DFT results

## cubic NaBr (110)/orthorhombic RbO (011) heterojunction, lattice match 3
r2SCAN+rVV10 with HSE06 band edges results
valence offset (film less substrate): -3.62 eV
conduction offset (film less substrate): -1.78 eV

## Fm-3m CaF2(110) on P2/c Lu2WO6(001)
r2SCAN+rVV10 with HSE06 band edges results
valence offset (film less substrate): -2.34 eV
conduction offset (film less substrate): 2.41 eV

## cubic SrS (100)/hexagonal CdSe (10-10) heterojunction
r2SCAN+rVV10 with HSE06 band edges results
valence offset (film less substrate): -0.776 eV
conduction offset (film less substrate): 1.18 eV

## F-43m BP(110) on P42/mmc PtS(101)
r2SCAN+rVV10 with HSE06 band edges results
valence offset (film less substrate): -0.188 eV
conduction offset (film less substrate): 0.196 eV

## hexagonal ZnO (10-10)/tetragonal Zr3GeO8 (001) heterojunction
r2SCAN+rVV10 with HSE06 band edges results
valence offset (film less substrate): 1.19 eV
conduction offset (film less substrate): -2.01 eV

## Fd-3m ZnGa2O4(110) on Imma MgB7(010)
r2SCAN+rVV10 with HSE06 band edges results
valence offset (film less substrate): -3.40 eV
conduction offset (film less substrate): -1.13 eV

## rhombohedral LaCuO2 (01-12)/tetragonal BaSrTi2O6 (110) [perovskite (100)] heterojunction
r2SCAN+rVV10 with HSE06 band edges results
valence offset (film less substrate): 0.789 eV
conduction offset (film less substrate): 1.30 eV

## orthorhombic RuSb2 (110)/cubic GaP (110) heterojunction
r2SCAN+rVV10 with HSE06 band edges results
valence offset (film less substrate): 0.298 eV
conduction offset (film less substrate): -1.39 eV

## trigonal MgCl2 (0001)/rhombohedral SbI3 (0001) heterojunction, lattice match 2
r2SCAN+rVV10 with HSE06 band edges results
valence offset (film less substrate): -2.69 eV
conduction offset (film less substrate): 2.13 eV

## Fm-3m BaF2(111) on Pnnm RuSb2(010), fit 3
r2SCAN+rVV10 with HSE06 band edges results
valence offset (film less substrate): -4.76 eV
conduction offset (film less substrate): 3.55 eV

## tetragonal SnO2 (110)/SiC (110) [F-43m] heterojunction
r2SCAN+rVV10 with HSE06 band edges results
valence offset (film less substrate): -1.79 eV
conduction offset (film less substrate): -1.16 eV

## tetragonal Ga2AsP (001) [zincblende (100)]/rhombohedral NaInS2 (10-14) heterojunction
r2SCAN+rVV10 with HSE06 band edges results
valence offset (film less substrate): 2.11 eV
conduction offset (film less substrate): 1.07 eV